Calculated properties

We ran r2SCAN meta-GGA on Ni5Sb in Cmme, #67 and found that its mean Ni Bader volume is 11.1 Å3 and its mean Sb Bader volume is 16.0 Å3.
We ran r2SCAN meta-GGA on YAgW2O8 in C2/m and found that its mean Ag Bader volume is 18.8 Å3, its mean Y Bader volume is 12.0 Å3, its mean W Bader volume is 9.0 Å3 and its mean O Bader volume is 12.9 Å3.
When Zr3SnC2 in P63/mmc is calculated with r2SCAN meta-GGA, the mean Zr Bader volume is 13.2 Å3, the mean Sn Bader volume is 29.0 Å3 and the mean C Bader volume is 14.9 Å3.
We ran r2SCAN+rVV10 on C6H4CdN2O4S3 in P212121, #19 and found that its mean Cd Bader volume is 15.2 Å3, its mean C Bader volume is 7.6 Å3, its mean O Bader volume is 15.3 Å3, its mean N Bader volume is 12.7 Å3, its mean H Bader volume is 5.3 Å3 and its mean S Bader volume is 24.3 Å3.